r2SCAN run on ZnVO₃ [C2/c, #15], collinear AFM, moments changing sign from one (001) plane to the next finished: net spin moment = 0.00 μ_B/atom
rigid-ion Morse (force field) run on Zn₃Al₂O₆ [R3m, #160] finished: wavenumber of the lowest-lying optical phonon at the Brillouin zone centre (negative if imaginary) = 61.43 cm-1
r2SCAN run on MnH2 [I4/mmm], at 5 GPa (remark: not the ground state) finished: average volume per atom = 6.5 Å3/atom
MACE-MPA-0 (machine-learned potential) run on ZrTiTa₂Nb₄Ge₄ [Pmm2, #25] finished: bulk modulus K = 163 GPa